Computed values

Calculations on a Sn–Cu defect pair (Sn_Hf–Cuᵢ) in monoclinic HfO₂ (#14) (charge 0, spin 1/2, about C1 symmetry, nucleus: O with 1 Cu at 2.03 Å and 3 Hf at 2.12 to 2.18 Å, 2.58 Å from the atom with the most spin) with hybrid DFT (HSE06) (remark: this charge is never the stable one) yield a local p-channel spin population (PAW-sphere projection) of 0.063 electrons.